Computed values

Gd/Ta co-substituted Pca2₁ HfO2 (Gd on 6.25% of cation sites, Ta on 6.25% of cation sites), unstressed, one Hf28Gd2Ta2O64 SQS, uniform polarization inversion, SA-type oxygen displacement across the cation planes, Pbcm structure on the path
functional: r²SCAN
remark: not checked against measurements
switching barrier: 169.7 meV per formula unit
energy of the reversed state relative to the start, with the dopants left in place: 0.6 meV per formula unit
spontaneous polarization (half the charge switched along c): 69.2 μC/cm²

S at the Ir(111)/bilayer graphene coincidence interface, one solute atom per 0.83 nm², matched at 13:16 surface cells, rotated by 13.9°, graphene strained by -0.5% and -0.5%
functional: r2SCAN+rVV10
remark: the same calculation in r2SCAN missed its lab check; an idealized interface, with no sites tried inside the graphene
Rice-Wang change in the work of separation per solute atom (negative if embrittling) (solute on the Ir fracture surface): -1.55 eV
change in the work of separation per area (solute on the Ir fracture surface): -0.30 J/m²

CHCOH on Ru(10-15)
functional: detailed balance with unit sticking on r2SCAN+rVV10//rev-vdW-DF2
remark: the same calculation in rev-vdW-DF2 missed its lab check on binding energies
log10 of the desorption rate constant in s⁻¹ (200 °C): -26.3
log10 of the desorption rate constant in s⁻¹ (300 °C): -18.6
log10 of the desorption rate constant in s⁻¹ (400 °C): -13.2

Cu2 Ge2 Sr1 in I4/mmm, cell and coordinates from the r²SCAN meta-GGA
functional: r2SCAN with spin–orbit coupling
mean Fermi velocity: 8.99 ×10⁵ m/s